Computed values

Formula & Symmetry & System & Theory & Calculated band-gap energy [eV] \\
\hline
HfSn2S4Se2 & C2/m & sheet, 3 layers & HSE12s & 1.3 \\
Ba2Zn & I4/mmm & (110) surface, 5.7 Å film & r2SCAN+SOC & 0.0 \\